Computed values

| Formula | Symmetry | Method | Surface energy [J/m²] |
|---|---|---|---|
| (102)-oriented Ac2O2Se surface | Pnma, No. 62 | r2SCAN+rVV10 | 1.0 |
| (111)-oriented α-PbO2-type ZnF2 surface | - | r2SCAN+rVV10 | 0.8 |